formula & symmetry & system & theory & remark & result \\
\hline
monoclinic ZrO$_{2}$ & P2$_{1}$/c, monoclinic & vacancy on the O sublattice, 4-coordinated O site, charge state 0, defect density 1e20 cm⁻³, lattice axes ordered a < b < c & PBEsol (partly with r²SCAN force constants) + T-matrix and Boltzmann transport & the same calculation in r2SCAN missed its lab check; the host's anharmonic force constants fit less well than usual; a lower structure may have been missed; this charge state may not be the stable one & κ$_{ph}$ (∥ a, 300 K) 10.0 W/(m·K); lattice contribution to the thermal conductivity along [010] at 300 K 11.9 W/(m·K); κ$_{ph}$ (⊥ ab, T = 300 K) 8.92 W/(m·K) \\
Ga$_{2}$O$_{3}$ in the amorphous state & - & O atom (bonded to 3 Ga; 3.61 Å from the defect) at interstitial H (charge -1; as a hydroxyl; nearest metals Ga at 2.4 Å, Ga at 2.5 Å, Ga at 2.7 Å, Ga at 3.3 Å and Ga at 3.3 Å) & r²SCAN & not checked against measurements; a learned potential made the glass; metals trap two of the electrons; includes a lasting rearrangement of the glass; without the cell's charged background, about 0.2 eV higher per unit of positive charge; with the core hole its sign may differ & O 1s binding energy shift without final-state effects, relative to the O average in the defect-free film 0.14 eV; initial-state O 1s core-level binding energy shift relative to the same atom in the defect-free structure 0.07 eV \\
the product complex of the gas-phase abstraction Ni(tmeda)Cl2 + O → Ni(CH3N(CH2)CH2CH2N(CH3)CH3)Cl2 + OH & - & triplet; tmeda: tetramethylethylenediamine & ωB97X-D3(BJ) & spin-contaminated & distance between the C and H atoms whose bond is broken in the reaction 3.75 angstrom; Mayer bond order (MBO) of the C–H bond cleaved during the reaction 0.00; d(O–H) for the bond formed by the reaction 0.97 angstrom; Mayer bond order (MBO) of the O–H bond created during the reaction 0.96 \\
wurtzite CdSe (P6₃mc) with an I-for-Se substitution of 6.25%, 1.1×10²¹ per cm³ & - & neutral dopants in a periodic supercell, lattice constants fixed at the undoped r2SCAN+rVV10 values, without SOC & r²SCAN & not checked against measurements & E$_{F}$ − E$_{C}$ (undoped host with the same number of electrons in jellium) 1.508 eV \\
C & Fd$\bar{3}$m, cubic & N–B defect pair (N$_{C}$–B$_{C}$), charge -1, spin 1/2, about Cs symmetry, nucleus: C with 4 C at 1.53 to 1.55 Å, 2.36 Å from the atom with the most spin & PBEsol on HSE06 geometries & - & isotropic ¹³C hyperfine coupling constant 31.1 MHz; ¹³C anisotropic hyperfine parameter b (A∥ = a + 2b) 1.92 MHz; atomic spin population (Voronoi partitioning) 0.024 electrons \\
Co_Si at the (131) twin boundary in C54 TiSi$_{2}$ & - & Γ = 1/0.73 atoms/nm², orthorhombic axes labelled so that a < b < c & GGA-PBEsol & not checked against measurements & solute binding energy at the most stable site relative to a substitutional site in bulk TiSi$_{2}$, negative if bound -1.48 eV \\
hydroxylated monoclinic HfO2(-111), with 2.3 terminal OH and 2.3 bridging OH per nm² & - & band of the bend of OH bonded to two Hf (the 3rd highest in wavenumber of 4 such; one mode per cell) at the reacting site after the step O-H* + O-Hf(OH)3* → (O)2Hf(OH)2* + H2O (earlier: HfCl4 binds at O-H and loses Cl as HCl, then H2O replaces the grafted group's Cl with OH, releasing HCl (three times)), 1.3 nm² cell & r²SCAN+rVV10 & such values missed their lab check in r2SCAN+rVV10; the product may have lower forms & vibrational frequency in the harmonic approximation 789 1/cm \\
a-InGaZnO (In:Ga:Zn = 4:1:1) & - & In atom (bonded to 5 O at 2.05 to 2.26 Å), non-defective cell, melt-quench realization 7 & r²SCAN with semicore states & such values missed their lab check, which had only other elements; a learned potential made the glass & ¹¹⁵In nuclear quadrupole coupling constant (C_Q) -209 MHz \\
wurtzite GaN & - & Li–As defect pair (Li$_{Ga}$–As$_{N}$), charge -1, spin 1/2, about C3v symmetry, nucleus: Ga with 4 N at 1.96 to 1.97 Å, 3.49 Å from the atom with the most spin & DD-PBE0 on HSE06 geometries & the isotropic part lacks core polarization & Fermi contact term for ⁶⁹Ga -1.98 MHz; ⁶⁹Ga anisotropic hyperfine parameter b (A∥ = a + 2b) 0.31 MHz \\
zinc-blende CdTe & F-43m & interstitial Cu, with the pure elements as reservoirs & rev-vdW-DF2 with HSE06 band edges & a lower state may be missing; not checked against measurements & defect formation energy at mid-gap 0.94 eV; favored charge state for the Fermi level at the gap center 1 e \\
tungsten at a Σ = 27 (115)[1$\bar{1}$0] symmetrical tilt boundary in an fcc copper bicrystal & - & solute at its minimum-energy site, area per solute 1.00 nm² & r²SCAN & - & nearest Cu neighbour distance from the W solute 2.55 angstrom; Bader charge of the W solute 0.58 e; Voronoi cell volume of the W solute 13.0 Å3 \\
amorphous In-Ga-Zn oxide (In:Ga:Zn = 2:1:3) & - & O atom (of a hydroxyl; neighbours Zn at 1.94 Å (which has 4 O), Zn at 2.08 Å (4 O); H at 0.971 Å; 0.97 Å from the defect) at an O vacancy holding two H (charge +2; as one H on metal and a hydroxyl; the missing O was bonded to 4 In; nearest metals In at 2.2 Å, In at 2.2 Å, In at 2.5 Å, Zn at 3.0 Å and In at 3.1 Å) & HSE06 ΔSCF on r²SCAN geometries & a learned potential made the glass; includes a lasting rearrangement of the glass; without the cell's charged background, about 0.2 eV higher per unit of positive charge & ΔE$_{B}$(O 1s) with respect to the pristine-film O average 1.16 eV \\
reaction Ni(acac)2* → Ni(CH3C(O)CC(CH3)O)(acac)* + H* on Al/Ni-terminated NiAl(110) precovered with 4.9 C2H5 per nm² & - & 1.64 nm² cell, acac: acetylacetonate & rev-vdW-DF2 & this method missed its lab check on clean surfaces' barriers; it binds differently on the clean surface & change in transition-state energy from the clean surface, with both energies relative to the gas 1.34 eV \\
diffusion of the W vacancy along the coincidence interface of tetragonal WSi2(110) with N-terminated TiN(111) & - & 4:9 surface unit cells, twist angle 0.2°, in-plane strain in TiN of 1.2% and 0.4% & GGA-PBEsol & the same calculation in r2SCAN missed its lab check; an idealized interface & migration activation energy E$_{a}$,m parallel to [$\bar{1}$11] 2.32 eV; excess migration barrier over bulk for the easiest direction -3.71 eV; migration barrier in the easiest direction minus the bulk's, plus the segregation energy -5.93 eV \\
B-Nb2O5 & C2/c & interstitial Pt, in the growth that favours it most, with chemical potentials relative to the elements of 0 eV for Pt & r²SCAN with HSE06 band edges & a lower state may be missing; not checked against measurements & formation energy (charge +3, Fermi level at VBM) -4.74 eV; formation energy (charge +2, Fermi level at VBM) -2.40 eV \\
hydroxylated α-cristobalite SiO$_{2}$(101) (single silanols, 4.9 OH/nm²) & - & band of the O-H stretch of weakly hydrogen-bonded OH bonded to Si (the 3rd highest in wavenumber of 3 such; one mode per cell) at the reacting site after the step O-H* + HfI4 → O-HfI3* + HI, cell area 1.6 nm² & HSE06-D3(BJ) & such values missed their lab check in r2SCAN+rVV10; the product may have lower forms & vibrational frequency in the harmonic approximation 3683 1/cm \\